Calculated properties

Crystal & Space group & Case & Method & Remark & Result \\
\hline
gaseous RhH(PH2)Cl(CO)2 & - & - & ωB97X-D3(BJ) & a species has a lower, rearranged form & total dipole moment 4.47 D \\
Ni$_{3}$Si & Pm-3m & aluminum-for-nickel substitution (Al$_{Ni}$) & RPBE on r2SCAN geometries & not checked against measurements & defect formation energy of dissolved Al, chemical potentials fixed by bulk Al and bulk Ni -0.45 eV \\
hydroxylated monoclinic ZrO2(-111), with 4.5 bridging OH per nm² & - & Cl atom (bonded to Si) of intact adsorbed SiCl4, coverage 0.75 per nm² & r2SCAN+rVV10 & partly dissociated, with a bond stretched by over 18%; a bond of the surface opens & chlorine–silicon bond length 2.15 Å; height along the surface normal, measured from the adsorbate-free slab's topmost heavy atom 3.2 Å \\
hexagonal La$_{2}$O$_{3}$ & P-3m1 & hafnium-for-lanthanum substitution complexed with a hafnium-for-lanthanum substitution (Hf$_{La}$–Hf$_{La}$), charge 0, on the O site with 4 La at 2.37 to 2.45 Å, atom: Hf with 6 O at 2.10 to 2.16 Å, part of the defect & PBEsol ΔSCF on r2SCAN geometries & such values missed their lab check, which had only other elements; the frozen core may make Hf's shifts 10 to 20% too large & ΔE$_{B}$(Hf 4f) relative to Hf_La (q = +1) -0.44 eV \\
a-InGaZnO (In:Ga:Zn = 10:1:1) & - & O atom (bonded to 4 In; 3.78 Å from the defect) at an O vacancy holding one H (charge -1; as H on metal; the missing O was bonded to 3 In; nearest metals In at 1.8 Å, In at 2.2 Å, In at 2.2 Å, In at 2.9 Å and In at 3.6 Å) & r2SCAN meta-GGA & such values missed their lab check; a learned potential made the glass; it may ionize in a larger cell; metals trap two of the electrons, and in HSE06 such forms are almost never as stable as charge +1 & ¹⁷O quadrupolar coupling constant C_Q 2.25 MHz; EFG asymmetry parameter η 0.59 \\
antipolar Pbca phase of ZrO$_{2}$ with Ba substituted on 6.25% of the cation sites and 3.12% of the O sites vacant for charge compensation & - & ε$_{xx}$ = ε$_{yy}$ = -2% referred to the polar phase's (111) plane, this phase's own lowest-energy orientation, one SQS realization, Zr$_{30}$Ba$_{2}$O$_{62}$ & HSE06 on r2SCAN+rVV10 geometries & not checked against measurements & ΔE$_{HOMO}$ relative to the polar Pca2_1 film, aligned at the anions -0.12 eV; ΔE$_{CBM}$ vs polar Pca21 film (anion alignment) 0.01 eV \\
monoclinic HfO$_{2}$ & P2$_{1}$/c & silicon-for-hafnium substitution complexed with a silicon-for-hafnium substitution (Si$_{Hf}$–Si$_{Hf}$), total spin moment of 0 μB in the -2 charge state and 1 μB in the -3 charge state, with a metastable structure in the -2 charge state & r2SCAN meta-GGA & one charge is never the lowest (negative U); the pair isn't bound at some charges; one charge would lose its carrier to a band & ΔQ (-2/-3) 5.71 amu^½ Å; largest shift in atomic position between the relaxed -2 and -3 charge states 0.60 Å \\
sapphire (Al$_{2}$O$_{3}$) & - & palladium-for-aluminum substitution (Pd$_{Al}$), charge 0, spin 1/2, about C1 symmetry, nucleus: Al with 6 O at 1.85 to 1.98 Å, 2.81 Å from the atom with the most spin & PBEsol on HSE06 geometries & the isotropic part lacks core polarization & isotropic hyperfine parameter a for ²⁷Al -5.14 MHz; ²⁷Al anisotropic hyperfine constant b (A∥ = a + 2b) 0.59 MHz \\
transition state for the gas-phase protolysis reaction PtClF(CO)$_{2}$ + HF → PtF$_{2}$(CO)$_{2}$ + HCl & - & on the singlet potential energy surface & ωB97X-D3(BJ) & - & distance between the Pt and Cl atoms of the bond being broken 2.77 Å; Mayer bond order of the breaking Pt–Cl bond 0.33; distance between the H and F atoms of the bond being broken 1.11 Å; Mayer bond order of the breaking H–F bond 0.50; distance between the Pt and F atoms of the bond being made 2.14 Å; Mayer bond order of the developing platinum–fluorine bond 0.34 \\
N(CH$_{3}$)$_{2}$-precovered Mo(110) (4.5 N(CH$_{3}$)$_{2}$ per nm²) with adsorbed CH$_{3}$OH & - & in-plane cell area 1.12 nm² & rev-vdW-DF2 & - & net charge of the adsorbed species by Bader analysis -0.03 e; adsorbate-induced work function change -0.02 eV; top harmonic vibrational frequency of the adsorbed species 3514 cm^-1 \\
aqueous conversion of [Zr(C2H3O3)(OH)(H2O)5]²⁺ (dodecahedral, singlet, ligand bound by 1 alcohol OH and 1 carboxyl O, protonated at coordinated alcohol O) to [Zr(C2H2O3)(H2O)6]²⁺ (dodecahedral, singlet, ligand bound by 1 alcohol O and 1 carboxyl O) & - & balanced by liquid water; ligand, in any protonation state: glycolate & LC-ωPBE-D3(BJ)/SMD//B3LYP-D4 with no outer waters & not checked against measurements & standard-state Gibbs free energy change (25 °C) -5.8 kJ mol⁻¹ \\
WOCl$_{4}$* → WOCl$_{3}$* + Cl* on Si-terminated tetragonal WSi$_{2}$(112) with 6.4 Cl/nm² preadsorbed & - & in-plane cell area 1.24 nm² & harmonic transition-state theory on rev-vdW-DF2 & this method missed its lab check on clean surfaces' barriers; the surface itself rearranges; the layer has a lower arrangement that the search missed; may include a further rebuilding of the surface; only an estimate, as no saddle converged; may be too fast, as any rise to the separated fragments isn't counted & base-10 logarithm of the forward reaction rate constant in s⁻¹ at 200 °C 5.6; base-10 logarithm of the forward reaction rate constant in s⁻¹ at 300 °C 6.8; base-10 logarithm of the forward reaction rate constant in s⁻¹ at 400 °C 7.8 \\
bare TiC(100) & - & ordered monolayer of the amine C4H11N (R-NH2 → RNH2*, R = butyl), 4.29 molecules per nm², 2 per cell & optB88-vdW on rev-vdW-DF2 geometries & not checked against measurements & SAM formation energy per molecule vs the unfunctionalized surface and gas-phase precursor (negative if exothermic) -1.26 eV \\
wurtzite GaN & - & magnesium-for-gallium substitution complexed with the gallium vacancy (Mg$_{Ga}$–V$_{Ga}$), spin-polarized, total moment 1 μB at charge state +1 and 0 μB at charge state 0 & HISS + one-dimensional multiphonon theory with HSE06 coupling & from an extrapolated curve; such values missed their lab check badly, and real capture can be far faster & hole trapping cross-section at 300 K, direct multiphonon mechanism, trap charge 0 before capture 9.3e-17 cm² \\
the gas-phase ion-pair formation e⁻ + Zr(SiMe3)(OMe)3 → Zr(SiMe3)(OMe)2⁺ (rearranged) + OCH3⁻ + e⁻ & - & - & r2SCAN-D4//ωB97X-D3(BJ) & not checked against measurements & E$_{th}$ (thermochemical, 0 K) 8.85 eV \\
non-crystalline La$_{2}$Si$_{2}$O$_{7}$ & - & reaction Si-O + HCl → Si-Cl + H-O of one molecule with one Si-O bond, scission of one typical 1.69 Å bond, first shell of attacked Si: 4 O, of departing O: 2 Si + 1 La, O-centered angles involving this bond 90° and 135° & rev-vdW-DF2 on r2SCAN+rVV10 geometries & the same calculation in r2SCAN+rVV10 missed its lab check on reaction energies; a learned potential made the glass; other bonds change too; the search is unsure in glasses with a metal; includes a lasting rearrangement of the glass & product-state energy with the free molecule plus empty glass as the zero of energy (negative = more stable) 2.74 eV \\
reaction Ti(N(CH3)2)4(g) + 3/2 SiH3Cl(g) → TiSi(s) + 1/2 SiHCl3(g) + 4 CH3NCH2(g) + 4 H2(g) & - & - & ωB97M-V with measured sublimation enthalpies and rev-vdW-DF2's formation energy of the solid & this method missed its lab check & reaction enthalpy at 298 K 3.55 eV \\
Si-Si oxidation in the Si(SiH$_{3}$)(OH)$_{2}$-SiH$_{3}$ silicon cluster model by HOCl(aq) & - & 3 extra explicit waters, c(etchant) = 1 mol/L, oxidation in one step & ωB97M-V/SMD//B3LYP-D4 & this method missed its lab check; the change with temperature is unreliable; only the oxidant's O transfer was searched, and its Cl transfer may be much faster & Δ‡G at 80 °C (greatest increase from the reactants or any preceding local minimum) 85.3 kJ mol⁻¹; log10 of the per-bond transition state theory rate in s⁻¹ at 80 °C in 1 M etchant 0.2 \\
AlH$_{2}$Cl* → AlHCl* + H* on Al/Cu-terminated θ-CuAl$_{2}$(101) & - & - & harmonic transition-state theory on optB88-vdW//rev-vdW-DF2 & the same calculation in rev-vdW-DF2 missed its lab check on barriers & base-10 logarithm of the forward reaction rate constant in s⁻¹ at 200 °C 11.1; base-10 logarithm of the forward reaction rate constant in s⁻¹ at 300 °C 11.4; base-10 logarithm of the forward reaction rate constant in s⁻¹ at 400 °C 11.7; base-10 logarithm of the per-site reverse rate constant in s⁻¹ at 300 °C and unit coverages 10.0; reactive sticking coefficient at 300 °C (log10) 0.0 \\
H_i in the interface region of Al$_{2}$O$_{3}$ on In-terminated InAs(001) & - & 0.1 Å into the amorphous Al2O3 from interface 2, the lower cation-terminated (001) face of InAs against Al2O3, bonded to 1 O at charge +1, bonded to 1 O at charge -1 & HISS & one site in one model; one charge is only metastable; includes a wider rearrangement of the stack; the H stays a proton, with its electrons on the stack's own atoms; a charge may be bound only by the small cell; an unsure charge correction; the same calculation in HSE06 missed its lab check & E(+1/0) − E$_{V}$, with E$_{V}$ of InAs 0.95 eV; E(0/-1) − E$_{V}$, with E$_{V}$ of InAs 0.91 eV \\
non-crystalline HfO$_{2}$ confined between the (001) faces of two TiN electrodes & - & O atom (bonded to 2 Hf at 1.90 to 1.97 Å with an angle of 132°; 2.3 Å from the defect's centre; 2.3 Å into the amorphous HfO2 from the electrode's outer plane) at a Ti vacancy (in the electrode's outer plane) in a stack & LAK ΔSCF on r2SCAN geometries & atoms' shifts narrowly missed their lab check; one small model of the interface; the stack has a lower, rebuilt form; the oxide's binding energies are probably too high & Fermi-level-referenced O 1s binding energy (calibrated with one measured line) 530.12 eV \\
rutile GeO$_{2}$ & - & cadmium-for-germanium substitution (Cd$_{Ge}$), spin-polarized, total moment 2 μB at charge state 0 and 1 μB at charge state -1 & r2SCAN + one-dimensional multiphonon theory with HSE06 coupling & from an extrapolated curve; other routes probably dominate; such values missed their lab check badly, and real capture can be far faster & σ$_{n}$ (direct multiphonon, 300 K, q = 0) 3e-23 cm²; hole trapping cross-section at 300 K, direct multiphonon mechanism, trap charge -1 before capture 3e-22 cm² \\
α-cristobalite SiO2(101) with 4.9 single silanols per nm² & - & band of the Si-O stretch of O bonded to Ru and Si (one mode per cell) at the reacting site before the step O-Ru(C5H5)* + HCOOH → O-Ru(O2CH)* + CpH (earlier: RuCp2 binds at O-H and loses Cp as CpH), 1.6 nm² cell & r2SCAN+rVV10 & not checked against measurements & infrared intensity per cell for polarization perpendicular to the surface 310 km/mol \\
gas-phase reaction of SiH$_{2}$(CH$_{3}$)(N(CH$_{3}$)$_{2}$) with H$_{2}$ giving SiH$_{3}$N(CH$_{3}$)$_{2}$ and CH$_{4}$ & - & - & CCSD(T)//ωB97X-D3(BJ) & - & ΔH$_{r}$(T = 298 K) -11.3 kJ mol⁻¹ \\
4H-CSi & - & nitrogen-for-carbon substitution complexed with a sulfur-for-carbon substitution (N$_{C}$–S$_{C}$), 4H polytype, charge 0, spin 1/2, on the hexagonal site of C and the quasi-cubic site of C, about Cs symmetry, nucleus: C with 4 Si at 1.89 to 1.90 Å, 3.56 Å from the atom with the most spin & HSE06 hybrid DFT & probably depends on the cell's size & smallest-magnitude principal component of the carbon-13 HFC tensor 29.9 MHz; intermediate-magnitude principal value of the ¹³C hyperfine tensor 29.9 MHz; ¹³C hyperfine principal value A$_{zz}$ (largest in magnitude) 30.3 MHz; core spin-polarisation contribution to the ¹³C Fermi contact term 0.91 MHz \\
EtOH adsorbed on bare anatase TiO2(001) & - & coverage 0.78 per nm², intact & r2SCAN+rVV10 & the real surface's reconstruction is left out; the surface is metastable, as it has a lower form; at best metastable, as a reacted form is lower in r2SCAN+rVV10; a bond of the surface opens & surface preparation energy (distortion to the adsorption geometry) 0.44 eV; adsorbate deformation energy 0.05 eV; interaction energy between the deformed adsorbate and the deformed surface -1.68 eV; E$_{ads}$,nl (nonlocal dispersion part of the adsorption energy) -0.18 eV \\
diffusion of the pair of substitutional In and a vacancy on Ni sites along the Σ5 (310)[001] symmetric tilt grain boundary in CsCl-type NiAl & - & - & RPBE & not checked against measurements; a lower path may exist & E$_{m}$ along [001] 1.93 eV; migration barrier along the easiest direction, referenced to bulk -0.42 eV; migration barrier in the easiest direction minus the bulk's, plus the segregation energy -2.87 eV \\
anatase TiO$_{2}$ co-doped with 1 Er on Ti and 1 F on O sites per 16 formula units & - & Pm-symmetry configuration, lowest in energy of those found, stress σ = 0 & HSE06 on r2SCAN+rVV10 geometries & not checked against measurements; 4f levels left out & calculated band gap 3.71 eV \\
a Si vacancy near the interface of HfSiO4 on Si(001) & - & 1.8 Å into the Si from interface 1, the upper (001) face of Si against HfSiO4, at a site bonded to 4 Si & HSE06 hybrid DFT & one site in one model; the defect moves or rebonds away from this site; its rebonding leaves an atom further out short of a bond & spin-only total magnetic moment of the supercell, charge state -1 1 Bohr magnetons; minimum Si–Si distance across the vacancy (q = -1) 2.37 Å; maximum on-site spin moment from Hirshfeld partitioning, on Si, charge state -1 0.53 Bohr magnetons \\
zinc-blende GaAs & F-43m & Ga on As's site next to interstitial H, charge 0, spin 1/2, about Cs symmetry, nucleus: As with 4 Ga at 2.44 to 2.47 Å, 3.95 Å from the atom with the most spin, mean of 2 alike & DD-PBE0 on HSE06 geometries & - & Voronoi atomic spin population ρ 0.037 electrons \\
(001)-oriented polar orthorhombic HfO$_{2}$ (space group Pca2_1) between short-circuited (110)-oriented tungsten electrodes & - & 8 cation planes thick, bcc W strained to fit the film, abrupt single-domain model, polarization counted from cubic fluorite, with 1/2 O added for each outermost cation at its top interface, polarized toward the top interface, at the interface that the polarization points away from & r2SCAN+rVV10 & not checked against measurements & density of atomic contacts across the interface between film-side O and electrode-side W 19.1 per nm²; minimum distance between O in the film and W in the electrode 2.06 Å; mean contact distance d(O_film–W_electrode) 2.18 Å; density of atomic contacts across the interface between film-side Hf and electrode-side W 29.3 per nm²; minimum distance between Hf in the film and W in the electrode 2.93 Å; mean contact distance d(Hf_film–W_electrode) 3.46 Å \\
Ru(C5H7O2)3 adsorbed on Zn-modified Ru(0001) (15.7 Zn adatoms per nm²) & - & 1.59 nm² cell, acac: acetylacetonate & rev-vdW-DF2 & this method missed its lab check on clean surfaces; it binds differently on the clean surface & change in adsorption energy relative to the clean surface (positive = weaker binding) 2.59 eV \\